HSE06 gives scheelite SrWO4 [I41/a] (shear strain of +1.5% between the [001] and [100] directions) a calculated smallest direct gap of 5.951 eV.